Computed values

a-SiO2 (4.1 OH/nm²), loss peak (mostly the antisymmetric C-H stretch of CH3 bonded to O) in the infrared difference spectrum (after less before, reacting groups only, field normal to the surface, 20 cm-1 line width) of the step O-H* + O-Hf(OMe)3* → (O)2Hf(OMe)2* + MeOH (earlier: Hf(OMe)4 monomer binds at O-H and loses OMe as MeOH), cell covering 1.5 square nanometres | r2SCAN+rVV10 (remark: such values missed their lab check in r2SCAN+rVV10; one small patch, and a learned potential made the glass; the product may have lower forms) | harmonic wavenumber 3057 cm-1